Computed values

HSE12s run on CrMo3Ru2 [R-3m] finished: longitudinal sound velocity vl (polycrystalline) = 6.517 km/s, transverse acoustic velocity vT in polycrystalline form = 3.414 km/s, elastic Debye temperature θD = 468.9 K
revTPSS run on MgAgInSe3 [Cm] (remark: doubtful: it includes the strain energy of another functional's geometry) finished: E_f = -0.64 eV atom⁻¹
SevenNet-0 (machine-learned potential) run on Al2Si2O7 [C2/m] finished: volume per atom = 10.1 Å³ per atom
PBEsol run on HfZrRu2Sb2 [P-4m2] finished: N(E) within ~0.2 eV of EF = 1.307 states/eV per atom, Voigt–Reuss–Hill shear modulus = 49.69 GPa, Young's modulus (Voigt–Reuss–Hill average) = 134.5 GPa, c11 = 216.8 GPa, c12 = 128.4 GPa, c13 = 114.1 GPa
mBJ run on Cu2TiS3 [C2/m] finished: theoretical direct gap Eg,dir = 0.603 eV
r²SCAN run on TaWS3Te [P3m1] (remark: doubtful: it includes the strain energy of another functional's geometry) finished: E_f = -0.81 eV atom⁻¹
PBEsol run on In2Al2P3Sb [Pmm2] finished: volume per atom = 24.8 Å³ per atom
HSE06 run on Ga2Al2PN3 [R3m] finished: N(E) within ~0.2 eV of EF = 0.064 states/eV per atom
HSEsol run on TiIrCu [Cmcm], at 2.5 GPa finished: theoretical electronic band gap = 0.00 eV
PBEsol run on Ba2LuAsO6 [Fm-3m] finished: conduction-band effective mass = 0.37 mₑ
PBEsol run on NaTlS5 [Cm] finished: volume per atom = 23.6 Å³ per atom
SevenNet-0 (machine-learned potential) run on Nb3VPt6Zn2 [I4mm] finished: Voigt–Reuss–Hill shear modulus = 28.68 GPa, Young's modulus (Voigt–Reuss–Hill average) = 81.88 GPa, highest zone-center phonon frequency of the computed cell = 198.8 1/cm, ΔH_mix relative to V2Pt3Zn (P4/mmm) and Nb2Pt3Zn (P4/mmm) = 0.141 meV atom⁻¹, Poisson's ratio (Voigt–Reuss–Hill average) = 0.428, longitudinal sound velocity vl (polycrystalline) = 3.989 km/s